Simulation summary

An O atom (bonded to 1 Ga and 2 Zn; to 1 In, 1 Ga and 1 Zn without the defect; 1.55 Å from the defect) at interstitial H (charge -1; as a hydroxyl; nearest metals Ga at 2.5 Å, Zn at 2.6 Å, Zn at 2.7 Å, In at 2.7 Å and Zn at 2.8 Å) in non-crystalline InGaZnO4 formed by cooling at 270 kelvin per picosecond was studied in LAK on r2SCAN geometries (remark: such values missed their lab check; a learned potential made the glass; it may ionize in a larger cell; metals trap two of the electrons, and in HSE06 such forms are almost never as stable as charge +1; includes a lasting rearrangement of the glass), where its ¹⁷O quadrupole coupling constant (C_Q) equals -4.11 MHz.